1. orthorhombic lutetium tantalate (Immm): DFT (PBEsol) computed band gap 2.99 eV
2. CdO$_6$Pb$_5$, free-standing 2D crystal, uniaxial strain of +1% in the sheet plane, transverse to the shortest primitive vector, no Poisson relaxation: PW91 computed band gap 2.27 eV
3. ScBN2 (P3m1), on the lattice of AlBN2: GW (G0W0@PBEsol) computed band gap 3.12 eV
4. tetragonal As$_2$FeRbZr (I-4m2), magnetic ordering: ferromagnetic: r2SCAN meta-GGA computed band gap 0.00 eV
5. tetragonal GeSbScTe$_4$ (I-4m2), under uniaxial strain of +1.5% in the [001] direction: DFT (PBE) computed band gap 0.00 eV
6. rhombohedral ordered AlAs$_{0.5}$Sb$_{0.5}$ (R3m), +2% biaxial strain in (11-20), no Poisson relaxation: HSE06@PBE computed band gap 0.71 eV
7. rhombohedral MnO$_3$Pb (R3c): DFT (PBE) (remark: not the ground state) computed band gap 0.00 eV
8. monoclinic Al$_3$GaN$_6$Sc$_2$ (C2/m), C2/m ordering, 43% unlike pairs: HSE06 hybrid DFT computed band gap 2.62 eV